Computed values

Crystal  Symmetry  Method  Result
Ca2ScBiO6  R-3  HSE06 hybrid DFT  elastic constant C13 78.65 GPa; elastic constant C33 167.2 GPa; elastic constant C44 74.74 GPa; Poisson's ratio (Hill average) 0.267; longitudinal speed of sound in a polycrystal 6.532 km/s; transverse speed of sound in a polycrystal 3.682 km/s
TaGeAs  I4mm  DFT-LDA  elastic constant C13 85.56 GPa; elastic constant C33 322.2 GPa; elastic constant C44 111.5 GPa; Poisson's ratio (Hill average) 0.224; longitudinal speed of sound in a polycrystal 5.238 km/s; transverse speed of sound in a polycrystal 3.126 km/s
Mg3Cd3S5Se  P3m1  GGA-PBEsol  elastic constant C13 42.13 GPa; elastic constant C33 85.15 GPa; elastic constant C44 15.19 GPa; Poisson's ratio (Hill average) 0.366; longitudinal speed of sound in a polycrystal 4.638 km/s; transverse speed of sound in a polycrystal 2.135 km/s
rhombohedral BaPdZn2  R-3m, no. 166  optB88-vdW  elastic constant C13 31.05 GPa; elastic constant C33 85.63 GPa; elastic constant C44 15.57 GPa; Poisson's ratio (Hill average) 0.340; longitudinal speed of sound in a polycrystal 3.621 km/s; transverse speed of sound in a polycrystal 1.785 km/s
rhombohedral BaMg2Zn  R3m, no. 160  GGA-PBEsol  elastic constant C13 16.24 GPa; elastic constant C33 26.43 GPa; elastic constant C44 9.05 GPa; Drude plasma energy (mean over directions) 3.704 eV; Drude plasma energy (in the basal plane) 4.207 eV; Drude plasma energy (along c) 2.397 eV
BaSrCa2Bi2O  I4mm  GGA-PBEsol  elastic constant C13 21.58 GPa; elastic constant C33 59.74 GPa; elastic constant C44 20.42 GPa; Poisson's ratio (Hill average) 0.232; longitudinal speed of sound in a polycrystal 3.567 km/s; transverse speed of sound in a polycrystal 2.106 km/s
rhombohedral AgLiSn2Br6  R3, no. 146  GGA-PBEsol  elastic constant C13 17.45 GPa; elastic constant C33 26.80 GPa; elastic constant C44 5.55 GPa; Poisson's ratio (Hill average) 0.410; longitudinal speed of sound in a polycrystal 2.389 km/s; transverse speed of sound in a polycrystal 0.932 km/s
rhombohedral Mg5SSeTe3  R3m, no. 160  GGA-PBEsol  elastic constant C13 27.96 GPa; elastic constant C33 68.86 GPa; elastic constant C44 10.61 GPa; Poisson's ratio (Hill average) 0.355; longitudinal speed of sound in a polycrystal 4.090 km/s; transverse speed of sound in a polycrystal 1.938 km/s
tetragonal RbLiCdTe2  I-4m2, no. 119  GGA-PBEsol  elastic constant C13 11.17 GPa; elastic constant C33 33.02 GPa; elastic constant C44 7.36 GPa; Poisson's ratio (Hill average) 0.280; longitudinal speed of sound in a polycrystal 2.658 km/s; transverse speed of sound in a polycrystal 1.470 km/s
rhombohedral BaSrTe2  R3m, no. 160  GGA-PBEsol  elastic constant C13 21.16 GPa; elastic constant C33 67.48 GPa; elastic constant C44 21.91 GPa; Poisson's ratio (Hill average) 0.274; longitudinal speed of sound in a polycrystal 3.321 km/s; transverse speed of sound in a polycrystal 1.852 km/s
MgCd2STe2  P3m1  PBEsol+SOC  elastic constant C13 29.06 GPa; elastic constant C33 71.70 GPa; elastic constant C44 12.10 GPa; Poisson's ratio (Hill average) 0.349; longitudinal speed of sound in a polycrystal 3.565 km/s; transverse speed of sound in a polycrystal 1.717 km/s
tetragonal PdNiCuIn  I-4m2, no. 119  GGA-PBEsol  elastic constant C13 146.1 GPa; elastic constant C33 207.9 GPa; elastic constant C44 77.82 GPa; Drude plasma energy (mean over directions) 6.288 eV; Drude plasma energy (in the basal plane) 5.398 eV; Drude plasma energy (along c) 7.769 eV
LaZnAsN  R3m  GGA-PBEsol  elastic constant C13 58.74 GPa; elastic constant C33 87.92 GPa; elastic constant C44 37.57 GPa; Drude plasma energy (mean over directions) 3.360 eV; Drude plasma energy (in the basal plane) 3.592 eV; Drude plasma energy (along c) 2.840 eV
rhombohedral BaPdH6  R-3m, no. 166  PBEsol+SOC  elastic constant C13 22.32 GPa; elastic constant C33 47.06 GPa; elastic constant C44 19.46 GPa; Poisson's ratio (Hill average) 0.257; longitudinal speed of sound in a polycrystal 3.576 km/s; transverse speed of sound in a polycrystal 2.047 km/s
rhombohedral Sr2SbI  R-3m, no. 166  GGA-PBEsol  elastic constant C13 15.92 GPa; elastic constant C33 32.22 GPa; elastic constant C44 15.57 GPa; Poisson's ratio (Hill average) 0.253; longitudinal speed of sound in a polycrystal 3.086 km/s; transverse speed of sound in a polycrystal 1.774 km/s
tetragonal CsInSe2  I-4m2, no. 119  SG4  elastic constant C13 17.85 GPa; elastic constant C33 43.46 GPa; elastic constant C44 17.15 GPa; Poisson's ratio (Hill average) 0.264; longitudinal speed of sound in a polycrystal 3.060 km/s; transverse speed of sound in a polycrystal 1.732 km/s